- a-SiO2 (4.1 OH/nm²), band of the antisymmetric Si-O stretch of OH bonded to Si (mixed with the bend of OH bonded to Si; one mode per cell) at the reacting site before the step O-H* + (O)2Hf(C5H5)(NMe2)* → (O)3Hf(C5H5)* + HNMe2 (earlier: HfCp(NMe2)3 binds at O-H and loses NMe2 as HNMe2, then the grafted group loses NMe2 as HNMe2 to another O-H), lateral cell size 1.5 nm²: r2SCAN+rVV10 (remark: one small patch, and a learned potential made the glass) average bond length for the stretching mode 1.606 angstrom, bond-projected interatomic force constant in Cartesian coordinates 29.8 eV/Å², contribution of the assigned motion to the band 35 %